Calculated properties

r2SCAN run on AgCu₂TaS₄ [I-42m] finished: volume = 20.1 Å³ per atom